| Formula | Symmetry | Case | Method | Remark | Result |
|---|---|---|---|---|---|
| Fe2 Ni1 Pt1 | Cmmm | under biaxial strain of -1.5% in the (010) plane | EAM (force field) | - | strain energy per atom 1.926 meV/atom; average in-plane stress (tensile positive) -1.889 GPa |
| 8H-SiC | P6₃mc | biaxially strained by +1.6% in the (0001) plane, cell otherwise fixed | PBE | doubtful | strain energy per atom 8.669 meV/atom |